We ran r2SCANh, of the electrons alone, at long wavelengths on chalcopyrite-type BeSiP$_{2}$ and found that its birefringence is 0.015 and its refractive index is 2.881. When Ir1 Rb1 S2 (R-3m, no. 166) is calculated with Pollmann-Büttner model on r2SCAN+rVV10, with the ions' screening, the binding energy of the direct exciton with the ions' screening is 0.0571 eV and the radius of the direct exciton with the ions' screening is 13.5 Å.